Simulation summary

The reaction O-H* + Ta(OMe)5 → O-Ta(OMe)4* + MeOH (first ligand exchange) on α-cristobalite SiO$_2$(101) surface with 4.9 single silanol groups/nm² (1.63 nm² cell) was studied in RPBE//r2SCAN+rVV10 (remark: not checked against measurements), where its adsorption energy before reaction (negative if bound) equals 0.24 eV, its reaction energy (from the separated reactants to the separated products) equals -0.14 eV, its reaction energy (from the separated reactants to the separated products, at the best site found) equals -0.08 eV, its reaction energy (from the separated reactants to the adsorbed products, before desorption) equals -0.33 eV and its desorption energy of the gaseous product equals 0.20 eV.
Within r2SCAN, an In atom (bonded to 6 O; 3.88 Å from the defect) at an O vacancy (charge 0; the missing O was bonded to 4 In; nearest metals In at 1.7 Å, In at 2.0 Å, In at 2.5 Å, In at 2.9 Å and Zn at 3.7 Å) in amorphous phase of In-Ga-Zn-O with 10:1:1 cation stoichiometry (remark: such values missed their lab check, which had only other elements; a learned potential made the glass) is found to have a quadrupole coupling C_Q of ¹¹⁵In of -230 MHz and a field-gradient asymmetry η of 0.74.